First-principles data

With rVV10, we obtain for Mo_i× in TiMoS2Se2 [P3m1, trigonal] (calculated in a cell of 24 atoms) a density of states within about 0.4 eV of the Fermi level of 0.417 states/eV per atom.